Simulation summary

| Formula | Symmetry | Case | Method | Remark | Result |
|---|---|---|---|---|---|
| B4 ZnO | - | N_i, charge 0, spin 1/2, about Cs symmetry, nucleus: Zn with 1 N at 1.94 Å and 3 O at 1.97 to 1.99 Å, 1.94 Å from the atom with the most spin | HSE06 | - | C_Q(⁶⁷Zn) -13.0 MHz; EFG asymmetry parameter η 0.31; N↑ − N↓ in the atom's Voronoi cell 0.010 electrons; PAW-sphere s spin population of the atom -0.006 electrons; l = 1 component of the spin population in the atom's PAW sphere -0.005 electrons; integrated d spin density inside the atomic PAW sphere 0.015 electrons |
| wurtzite GaN | - | Zn_Ga–Be_Ga complex, charge -1, spin 1/2, about C1 symmetry, nucleus: Zn with 4 N at 1.97 to 2.30 Å, part of the defect, 2.3 Å from the atom with the most spin | PBEsol on HSE06 geometries | - | C_Q(⁶⁷Zn) 43.4 MHz; N↑ − N↓ in the atom's Voronoi cell 0.042 electrons |
| cubic In2O3 | - | Zr_In–Zn_In complex, charge +1, spin 1/2, on the In site with 6 O at a mean 2.19 Å and the In site with 6 O at a mean 2.19 Å, about C1 symmetry, nucleus: Zn with 5 O at 2.05 to 2.18 Å, part of the defect, 2.67 Å from the atom with the most spin | HSE06 | - | C_Q(⁶⁷Zn) -16.3 MHz; EFG asymmetry parameter η 0.35; N↑ − N↓ in the atom's Voronoi cell 0.001 electrons; PAW-sphere s spin population of the atom -0.004 electrons; l = 1 component of the spin population in the atom's PAW sphere -0.004 electrons; integrated d spin density inside the atomic PAW sphere 0.010 electrons |
| hexagonal La2O3 | P-3m1 | Zn on La's site, charge 0, spin 1/2, about Cs symmetry, nucleus: Zn with 4 O at 2.00 to 2.11 Å, part of the defect, 3.33 Å from the atom with the most spin | r²SCAN on HSE06 geometries | a lower, rearranged state exists | C_Q(⁶⁷Zn) 23.5 MHz; N↑ − N↓ in the atom's Voronoi cell -0.003 electrons |
| wurtzite AlN | - | Zr_Al–Zn_Al complex, charge -1, spin 1/2, about Cs symmetry, nucleus: Zn with 4 N at 1.99 to 2.06 Å, part of the defect, 2.87 Å from the atom with the most spin | DD-PBE0 on HSE06 geometries | the sign means little, as η is near 1 | C_Q(⁶⁷Zn) -13.8 MHz |
| sapphire (Al2O3) | - | Zn_Al–Zn_Al complex, charge +1, spin 3/2, about C1 symmetry, nucleus: Zn with 6 O at 1.92 to 2.08 Å, part of the defect, 1.99 Å from the atom with the most spin | DD-PBE0 on HSE06 geometries | the ground state is unsure | C_Q(⁶⁷Zn) -18.2 MHz; N↑ − N↓ in the atom's Voronoi cell 0.131 electrons |
| diamond cubic Si | Fd-3m | Pt on Si's site next to Zn on Si's site, charge -1, spin 1/2, about Cs symmetry, nucleus: Zn with 3 Si at 2.35 to 2.37 Å and 1 Pt at 2.54 Å, part of the defect, 2.54 Å from the atom with the most spin | DD-PBE0 on HSE06 geometries | sensitive to the k-mesh | C_Q(⁶⁷Zn) 37.1 MHz; N↑ − N↓ in the atom's Voronoi cell 0.024 electrons |
| cubic GaP | - | Zn_Ga–Cd_Ga complex, charge -1, spin 1/2, about Cs symmetry, nucleus: Zn with 4 P at 2.34 to 2.39 Å, part of the defect, 2.36 Å from the atom with the most spin | DD-PBE0 on HSE06 geometries | - | C_Q(⁶⁷Zn) 12.0 MHz; N↑ − N↓ in the atom's Voronoi cell 0.027 electrons |
| InGaZnO4 | P2/m | Mg_Zn–Li_Zn complex, Ga and Zn ordered in rows, charge +1, spin 1, about Cs symmetry, nucleus: Zn with 4 O at 1.96 to 2.04 Å, 2.04 Å from the atom with the most spin, mean of 2 alike | r²SCAN on HSE06 geometries | - | C_Q(⁶⁷Zn) 13.2 MHz; N↑ − N↓ in the atom's Voronoi cell 0.003 electrons |